DFT results

formula  system  functional  A_iso(¹H) [MHz]  ¹H dipolar hyperfine coupling T (A∥ = a_iso + 2T) [MHz]  ∫(ρ↑ − ρ↓) dV over the atom's Voronoi cell [electrons]
AlN  H_i–Hf_Al complex, charge -1, spin 1/2, about C1 symmetry, nucleus: H with 2 Al at 1.80 to 1.81 Å and 1 Hf at 1.86 Å, part of the defect, 1.86 Å from the atom with the most spin  PBEsol on HSE06 geometries  -2.06  2.27  0.004